pristine Cu(100), surface Cu atom (bonded to H and 8 Cu; level with the adsorbate-free surface's top heavy atom; one of 3 alike) beside the adsorbed product of the step N2H4 → NHNH2* + H* (N2H4 dissociates at a bond to H), adsorption density 0.99 nm⁻² | r²SCAN on r²SCAN+rVV10 geometries (remark: the product may have lower forms) | ground-state Bader charge of Cu 0.07 e | QTAIM charge of Cu in the presence of the core hole, including the hole's charge 0.54 e | initial-state Cu 2p3/2 CLS range over like atoms (max − min) 0.10 eV